{"compound": "beta-Si3N4", "space_group": "P63/m", "system": "Be on Si's site, charge -2, no free-carrier scattering, 1e20 defects/cm³", "method": "HSE06 (partly with r2SCAN force constants) + T-matrix and Boltzmann transport", "remark": "the same calculation in r2SCAN missed its lab check on dopants that give free carriers; the defect's scattering is probably a little low; the change in the bonds probably reaches beyond the atoms calculated; this method makes the pure crystal's conductivity far too high", "⟨τ_ph-def⁻¹⟩ at 2 THz (IFC perturbation only) [ns⁻¹]": 0.091, "⟨τ_ph-def⁻¹⟩ at 3 THz (IFC perturbation only) [ns⁻¹]": 1.1, "⟨τ_ph-def⁻¹⟩ at 4 THz (IFC perturbation only) [ns⁻¹]": 1.8, "⟨τ_ph-def⁻¹⟩ at 6 THz (IFC perturbation only) [ns⁻¹]": 25, "⟨τ_ph-def⁻¹⟩ at 8 THz (IFC perturbation only) [ns⁻¹]": 61, "⟨τ_ph-def⁻¹⟩ at 12 THz (IFC perturbation only) [ns⁻¹]": 110}
{"compound": "bare (110)-oriented molybdenum surface", "system": "Mo atom (in Cl4Mo; bonded to 4 Cl, and to 3 Mo of the surface) of the adsorbed product of the step MoCl5 → MoCl4* + Cl*, coverage 0.89 × 10¹⁴ cm⁻²", "method": "r2SCAN on r2SCAN+rVV10 geometries", "remark": "the product may have lower forms", "ground-state q_Bader(Mo) [e]": 0.83, "Mo Bader charge (core-hole state, incl. hole charge) [e]": 0.50, "adsorbate's uptake of Bader electrons in response to core ionisation (overstates the charge transfer)": 1.19}
{"compound": "substitutional N_O in the TiN(001)-electrode/a-ZrO2/TiN(001)-electrode stack", "system": "mixed Ti/Zr site (1 Ti, 3 Zr), 2.1 Å from the electrode's outermost plane at interface 1, 8.6×10¹³ cm⁻²", "method": "DFT (PBEsol)", "remark": "one site in one model; includes another atom's leaving its site", "number of electrons transferred from the defect to the electrode (Bader)": 0.20, "net Bader charge of the N atom [e]": -1.61}
{"compound": "N_O in amorphous Ga-Zn oxide (Ga:Zn = 1:2)", "system": "O position with first-shell Ga at 1.86, 1.87 Å and Zn at 2.00 Å in the undefected host, E_F at the CB minimum, (1/2)N2 and (1/2)O2 as energy references", "method": "DD-PBE0", "remark": "a learned potential made the glass; not checked against measurements, and a related check on crystals missed; one site in one model", "energy required to form the defect in charge state +1 [eV]": 6.20, "energy required to form the defect in charge state -1 [eV]": 2.77}
{"compound": "scission of surface-bound CH3NH into surface-bound CH3 and NH on the Si/Ti termination of Ti5Si3(0001)", "method": "harmonic transition-state theory on optB88-vdW//rev-vdW-DF2", "remark": "the same calculation in rev-vdW-DF2 missed its lab check on barriers; the program warned about an electronic state", "log10 k_f(200 °C) in s⁻¹": 5.4, "log10 k_f(300 °C) in s⁻¹": 6.8, "log10 k_f(400 °C) in s⁻¹": 7.8, "log10 of the backward rate constant in site⁻¹ s⁻¹ at 300 °C and unit coverages": -11.2}
{"compound": "reaction NiCp2* + H* → Ni(Cp)* + CpH* on Si-terminated NiSi2(111)", "method": "optB88-vdW//rev-vdW-DF2", "remark": "this method puts whole depositions too far uphill", "surface reaction energy ΔE, each adsorbate in its own cell [eV]": -2.19}
{"compound": "4H-silicon carbide", "system": "O at the C position next to a Si vacancy, 4H polytype, charge +1, spin 3/2, on the hexagonal site of C and the quasi-cubic site of Si, about Cs symmetry, nucleus: Si with 4 C at 1.84 to 1.89 Å, 1.84 Å from the atom with the most spin, mean of 3 alike", "method": "hybrid DFT (HSE06)", "remark": "a state with opposed spins is lower; not HSE06's ground state; the isotropic part lacks core polarization", "Si-29 contact hyperfine constant [MHz]": 11.3, "anisotropic HF interaction constant b for ²⁹Si (defined by A∥ = a + 2b) [MHz]": 0.11}
{"compound": "pristine W(110) compared with an amorphous Si3N4 surface carrying 4.3 NH2 and 4.3 NH groups per nm²", "system": "initial uptake of tetraisopropoxohafnium after the inhibitor acetic acid (100 Pa; a full layer wherever it stays), precursor pressure of 10 Pa", "method": "transition-state theory on rev-vdW-DF2//r2SCAN+rVV10 (no better than guessing on published processes)", "remark": "this method missed its lab check on sticking probabilities; first steps on ideal surfaces, not a film's selectivity; one patch of a glass that a learned potential made; the slab has a lower form; this approach missed its lab check on selectivity; uptake on W(110) is rough", "log10 of the W(110)/Si3N4 uptake rate ratio at 150 °C": -32.2, "log10 of the W(110)/Si3N4 uptake rate ratio at 250 °C": -26.0, "log10 of the W(110)/Si3N4 uptake rate ratio at 350 °C": -21.8}
{"compound": "second intermediate in the aqueous cleavage of the Si-Sn bond of SiF3-SnH3 (a cluster model of SiGeSn) by F⁻", "system": "3 further explicit waters, etchant at 1 mol/L, associative path; at this point: adduct", "method": "ωB97M-V/SMD//B3LYP-D4", "Wiberg bond index (WBI) for the Si-Sn bond to the departing group": 0.75, "IAO charge on the central Si atom [e]": 1.70, "IAO charge on the leaving Sn [e]": 0.22, "Wiberg bond index of the newly formed Si–O bond": 0.37}
{"compound": "gas-phase protolysis MoOCl4 + (CH3)3CNH2 → MoO((CH3)3CNH)Cl3 + HCl", "method": "ωB97X-D3(BJ)", "length of the reacting Mo–Cl bond in the first reactant [angstrom]": 2.27, "Mayer bond order of the reacting Mo-Cl bond in the first reactant": 1.09, "q(Mo) (Hirshfeld, reactant 1) [e]": 0.82, "r(H-N) for the reacting bond of reactant 2 [angstrom]": 1.02, "Mayer bond order of the reacting H-N bond in the second reactant": 0.99}
{"compound": "amorphous SiO2 with 4.1 OH/nm²", "system": "band of the antisymmetric Si-O stretch of O bonded to two Si (one mode per cell) at the reacting site before the step O-SiHCl2* + H2O → O-SiHCl(OH)* + HCl (earlier: SiHCl3 binds at O-H and loses Cl as HCl), in-plane cell area of 1.5 nm²", "method": "r2SCAN+rVV10", "remark": "such values missed their lab check in r2SCAN+rVV10; one small patch, and a learned potential made the glass", "harmonic wavenumber [1/cm]": 1149, "harmonic frequency of the deuterated isotopologue (D replacing H) [1/cm]": 1145}
{"compound": "cobalt aluminide", "space_group": "Pm-3m, no. 221", "system": "Cl bound to the Al vacancy, Cl coordinated by 8 Co and 1 Al, vacancy formation energy included, Cl from HCl releasing H2, removed Al referenced to elemental Al", "method": "PBEsol on rescaled r2SCAN geometries", "remark": "not checked against measurements; run without spin, though r2SCAN would give the crystal moments", "dissolution energy neglecting zero-point vibrations [eV]": 5.46, "zero-point-corrected dissolution energy (zero-point term from r²SCAN) [eV]": 5.46}